[r²SCAN] FeCo8 in I4/mmm, -0.8% uniaxial strain along [100]: net magnetization = 1.89 μ_B/atom
[GGA-PBEsol] Dy2IrRu3Si4 in C222: net magnetization = 0.95 μ_B/atom